First-principles data

BiCrIrO6 (P42nm), 193Ir Mössbauer spectrum
functional: DFT (r2SCAN)
Ir quadrupole splitting: -3.68 mm/s
principal EFG component Vzz at the Ir site: -21.0 ×10²¹ V/m²
quadrupole asymmetry parameter for iridium: 0.93

Au2NiTlO6 (C2/c), Au-197 Moessbauer spectrometry
functional: DFT (r2SCAN)
Au quadrupole splitting: 1.22 mm/s
principal EFG component Vzz at the Au site: 11.4 ×10²¹ V/m²
quadrupole asymmetry parameter for gold: 0.24

Nb5Pd4Au (P4/mmm), 197Au Mössbauer spectrum
functional: DFT (r2SCAN)
Au quadrupole splitting: -2.00 mm/s
principal EFG component Vzz at the Au site: -18.8 ×10²¹ V/m²
quadrupole asymmetry parameter for gold: 0.00

AuMnNa2Br6 (P1), Au-197 Moessbauer spectrometry
functional: r²SCAN+rVV10
Au quadrupole splitting: -3.34 mm/s
principal EFG component Vzz at the Au site: -31.0 ×10²¹ V/m²
quadrupole asymmetry parameter for gold: 0.29

AuHf4SiC2 (P-6m2), Au-197 Moessbauer spectrometry
functional: DFT (r2SCAN)
Au quadrupole splitting: -4.69 mm/s
principal EFG component Vzz at the Au site: -44.2 ×10²¹ V/m²
quadrupole asymmetry parameter for gold: 0.00

Ir2CuInB (P4/mmm), 193Ir Mössbauer spectrum
functional: DFT (r2SCAN)
Ir quadrupole splitting: -4.14 mm/s
principal EFG component Vzz at the Ir site: -25.6 ×10²¹ V/m²
quadrupole asymmetry parameter for iridium: 0.55

Ga2CuIrLa (P4/nmm), Ir-193 Moessbauer spectrometry
functional: DFT (r2SCAN)
Ir quadrupole splitting: 3.40 mm/s
principal EFG component Vzz at the Ir site: 22.0 ×10²¹ V/m²
quadrupole asymmetry parameter for iridium: 0.00

Al4Au4Sr (I4/m), Au-197 Moessbauer spectrometry
functional: DFT (r2SCAN)
Au quadrupole splitting: 3.78 mm/s
principal EFG component Vzz at the Au site: 34.9 ×10²¹ V/m²
quadrupole asymmetry parameter for gold: 0.35

Bi4IrBr2 (C2/m), Ir-193 Moessbauer spectrometry
functional: r²SCAN+rVV10
Ir quadrupole splitting: 0.99 mm/s
principal EFG component Vzz at the Ir site: 6.11 ×10²¹ V/m²
quadrupole asymmetry parameter for iridium: 0.56

LaYIr2Al (Imm2), 193Ir Mössbauer spectrum
functional: DFT (r2SCAN)
Ir quadrupole splitting: -6.15 mm/s
principal EFG component Vzz at the Ir site: -35.5 ×10²¹ V/m²
quadrupole asymmetry parameter for iridium: 0.89

ZnIrZr6 (R-3), Ir-193 Moessbauer spectrometry
functional: DFT (r2SCAN)
Ir quadrupole splitting: 0.78 mm/s
principal EFG component Vzz at the Ir site: 5.07 ×10²¹ V/m²
quadrupole asymmetry parameter for iridium: 0.00

AuIrBa4Br2 (P2/m), Ir-193 Moessbauer spectrometry
functional: r²SCAN+rVV10
Ir quadrupole splitting: -0.96 mm/s
principal EFG component Vzz at the Ir site: -6.04 ×10²¹ V/m²
quadrupole asymmetry parameter for iridium: 0.41

IrRuSrB2 (I-4m2), Ir-193 Moessbauer spectrometry
functional: DFT (r2SCAN)
Ir quadrupole splitting: 6.35 mm/s
principal EFG component Vzz at the Ir site: 41.2 ×10²¹ V/m²
quadrupole asymmetry parameter for iridium: 0.00

InAuZn2S4 (I-42m), Au-197 Moessbauer spectrometry
functional: DFT (r2SCAN)
Au quadrupole splitting: -0.28 mm/s
principal EFG component Vzz at the Au site: -2.67 ×10²¹ V/m²
quadrupole asymmetry parameter for gold: 0.00

InAuBaGe2 (I4mm), Au-197 Moessbauer spectrometry
functional: DFT (r2SCAN)
Au quadrupole splitting: -0.19 mm/s
principal EFG component Vzz at the Au site: -1.80 ×10²¹ V/m²
quadrupole asymmetry parameter for gold: 0.00

Al6IrCa (P4/mmm), Ir-193 Moessbauer spectrometry
functional: DFT (r2SCAN)
Ir quadrupole splitting: 0.99 mm/s
principal EFG component Vzz at the Ir site: 6.44 ×10²¹ V/m²
quadrupole asymmetry parameter for iridium: 0.00